PET-OMAD-S (machine-learned potential) run on monoclinic Au3YAs2 [C2/m] finished: lowest optical phonon frequency at Γ (imaginary shown as negative) = 19.24 cm⁻¹
PET-OMat-S (machine-learned potential) run on hexagonal ZnPt2La3Mg3 [P-62m] finished: lowest optical phonon frequency at Γ (imaginary shown as negative) = 65.54 cm⁻¹
DFT (PBEsol) run on orthorhombic Al6Co5Ir [Cmmm] finished: lowest optical phonon frequency at Γ (imaginary shown as negative) = 135.0 cm⁻¹
SevenNet-0 (machine-learned potential) run on tetragonal MnAgSi [P4/nmm] finished: lowest optical phonon frequency at Γ (imaginary shown as negative) = 57.74 cm⁻¹
EAM (force field) run on orthorhombic NiPt2Co3Fe2 [Pmm2] finished: lowest optical phonon frequency at Γ (imaginary shown as negative) = 70.84 cm⁻¹
DFT (r2SCAN) run on KMgIrCl6 [P312] finished: lowest optical phonon frequency at Γ (imaginary shown as negative) = 76.50 cm⁻¹, energy at which optical absorption first reaches 10 per micrometre = 4.368 eV, spectral reflectance at 589 nm = 9.960 %, index of refraction at 589 nm = 1.922, imaginary refractive index (589 nm) = 0.000, index of refraction at 193 nm = 1.828
HSE12s+SOC run on cubic Bi2SnGa [Fm-3m] finished: lowest optical phonon frequency at Γ (imaginary shown as negative) = 46.72 cm⁻¹
PET-MAD-S 1.6+D3(BJ) (machine-learned potential) run on triclinic C14H30Cl2N4O8 [P1], 4 GPa finished: lowest optical phonon frequency at Γ (imaginary shown as negative) = 39.75 cm⁻¹